Simulation summary

At the HISS level, W_Hf point defect close to the interface of amorphous HfO₂ on amorphous SiO₂ (interface 2, depth 0.3 Å into a-HfO₂, 7 oxygen neighbors) (remark: one site in one model; the same calculation in HSE06 missed its lab check) shows a thermodynamic transition level ε(0/-1) relative to the valence band maximum of amorphous HfO₂ of 4.66 eV.
At the LAK on r²SCAN geometries level, an O atom (bonded to 2 In and 2 Zn; 3.31 Å from the defect) at an O vacancy holding one H (charge +1; as H on metal; the missing O was bonded to 3 In and 1 Zn; nearest metals In at 2.2 Å, In at 2.5 Å, Zn at 2.5 Å, In at 2.5 Å and In at 3.0 Å) in amorphous In-Ga-Zn oxide (In:Ga:Zn = 1:3:6) (remark: such values missed their lab check; a learned potential made the glass) shows a C_Q(¹⁷O) of -2.60 MHz.
According to HSE06-D3(BJ)//r²SCAN+rVV10, the reaction Hf* + 4 F* + Si(CH3)3(OCH3)(g) → HfF3(OCH3)(g) + SiF(CH3)3(g) at the added Hf atom (originally bonded to 6 F) on (100) HfF₄ with one additional HfF₄ unit (in-plane supercell area: 1.52 nm2) (remark: r2SCAN+rVV10 missed its lab check on which materials etch) has an overall reaction energy, normalised to the number of atoms removed of 1.50 eV.
According to r²SCAN, a regular Si-O bond near the interface of SiO₂ on Si₀.₇₅Ge₀.₂₅(001) strained to Si (0.8 Å into the amorphous SiO2 from interface 1, total charge 0, reaction: Si-O + HF → Si-F + H-O) (remark: one path at one site in one model; only H's modes are counted, with one too many at the saddle; not checked against measurements) has a ZPE correction to the forward barrier (H) of -0.063 eV, a zero-point energy of the transition state minus that of the reactant state, with deuterium of -0.044 eV, a ΔE_ZPE,rev (H) of -0.082 eV, a ΔE_ZPE,rev (D) of -0.058 eV, a ZPE correction to ΔE_rxn with ordinary hydrogen (protium) of 0.019 eV and a ZPE correction to the reaction energy (D) of 0.014 eV.
At the r²SCAN+rVV10 level, a gain peak (mostly the Si-H stretch of SiH bonded to three Si) in the infrared difference spectrum (after less before, reacting groups only, field normal to the surface, 20 cm-1 line width) of the step PH3(g) → PH2* + H* (at the two atoms of one dimer (bare Si and bare Si)) on clean (001) surface of Si₀.₇₅Ge₀.₂₅, 2×1-reconstructed (slab model with a cell area of 2.4 nm²) (remark: not checked against measurements; the product may have lower forms) shows an IR intensity gain per cell, expressed as a single line of equal peak height of 12 km/mol.
According to r²SCAN, Ar trapped at a vacancy of N in WN (space group Pm-3m) (Ar next to 4 W and 8 N) (remark: rough, from a coarse k-mesh) has an Ω_rel of 13.4 Å3.
According to HSE06, interstitial O near the interface of amorphous Al2O3 on amorphous InGaZn4O7 (6.7 Å into the amorphous InGaZn4O7 from interface 1, bonded to 2 O at charge +2, bonded to 1 Ga + 1 In + 2 Zn at charge -2) (remark: one site in one model; the glass itself may hold the carrier; this method missed its lab check) has a thermodynamic transition level ε(+2/0) relative to the valence band maximum of amorphous InGaZn₄O₇ of 0.88 eV, an Ec − E(+2/0), amorphous InGaZn₄O₇ of 1.60 eV, a thermodynamic transition level ε(+2/0) relative to the valence band maximum of amorphous Al₂O₃ of 0.54 eV, an Ec − E(+2/0), amorphous Al₂O₃ of 4.90 eV, a thermodynamic transition level ε(0/-2) relative to the valence band maximum of amorphous InGaZn₄O₇ of 1.54 eV and an Ec − E(0/-2), amorphous InGaZn₄O₇ of 0.93 eV.
At the DD-RSH-CAM + a hydrogenic model with r²SCAN's band mass level, Er on Sn's site in α-SnO (space group P4/nmm) (remark: an unsure finite-size correction; the host's gap may be too wide; this method missed its lab check; 4f levels left out) shows an ε(1+/0) − Ev of 0.55 eV.